* La-Rh-Ag-Au compound La2RhAgAu in P2_1/m: DFT-r2SCAN Ag 4d orbital occupancy per atom 9.8, band center ε_4d − EF of occupied Ag states -4.76 eV, Au 5d orbital occupancy per atom 9.6, band center ε_5d − EF of occupied Au states -4.88 eV